As<sub>2</sub>CuGa<sub>3</sub>Se<sub>2</sub> (P-4m2), (001) facet by r²SCAN → surface energy 0.34 J/m^2
zinc-blende GaP (F-43m), (331) surface by r²SCAN+rVV10 (remark: may be polar) → surface energy 1.38 J/m^2 [measured: GaP (F-43m): surface energy = 1.5 J/m² (single crystal, (110) face, indentation bend fracture)]